DFT results

Crystal  Space group  Functional  Result
Ti4GaC2S  P-6m2  r2SCAN+SOC  density of electronic states g(E) within roughly 0.4 eV on either side of the Fermi level 0.325 states/eV per atom
Ti₄InAg₅Al₆  Fmmm  r2SCAN  density of electronic states g(E) within roughly 0.4 eV on either side of the Fermi level 0.560 states/eV per atom; E_mix (ref. Ti₂Ag₃Al₃ and Ti₂In₃Al₃, both Pmmm) -48.15 meV atom⁻¹